Computed values

Na$_3$GaS$_3$ (P2$_1$/c) was studied in r²SCAN shifted to the HSE06 gap, where its refractive index extrapolated to infinite wavelength equals 1.98, its electronic dielectric constant equals 3.92, its index of refraction at 589 nm equals 2.05, its long-wavelength refractive-index anisotropy equals 0.031, its birefringence (λ = 589 nm) equals 0.036 and its ν$_d$ equals 20.

Ba$_2$VCl$_6$ (P2$_1$/c) was studied in HSE06 hybrid DFT, where its calculated band gap equals 4.39 eV.

Within r2SCAN meta-GGA, Zr$_3$NbRu$_4$ (Pmmm) is found to have a bulk modulus B$_0$ of 205 GPa.

Ca$_2$OsO$_6$ (P4$_2$/mnm) was studied in r2SCAN meta-GGA, where its mean Bader basin volume V$_{Bader}$ of Ca equals 12.0 Å3, its mean Bader basin volume V$_{Bader}$ of Os equals 8.8 Å3 and its mean Bader basin volume V$_{Bader}$ of O equals 15.1 Å3.